DFT results

At the DFT-r2SCAN level, hexagonal titanium carbide in P-6m2 shows an E_f of -0.32 eV per atom. In the lab, TiC (NaCl type, Fm-3m) shows a formation enthalpy of -185 kJ/mol (298 K).

According to BEEF-vdW, tetragonal Cs₂MoCl₄IBr in I4mm (remark: doubtful: it includes the strain energy of another functional's geometry) has an E_f of -1.47 eV per atom.